Calculated properties

When interstitial H in non-crystalline In-Hf oxide of metal ratio In:Hf = 5:1 (EF = E_CBM, μ = ½E(H2)) is calculated with HSE06 (remark: a learned potential made the glass; the activation energy is too high, to judge by measurements on In-Ga-Zn oxides), the sample-to-sample σ of the lowest-site formation energy plus long-range migration barrier, q = +1 is 0.06 eV.
We ran HSE06 (relaxed in HSE06) on H_i defect in amorphous In-Ga-Zn oxide, cation ratio In:Ga:Zn = 3:1:2 (EF = E_CBM, μ = ½E(H2)) (remark: a learned potential made the glass; the activation energy is too high, to judge by measurements) and found that its sample-to-sample σ of the lowest-site formation energy plus long-range migration barrier, q = +1 is 0.13 eV.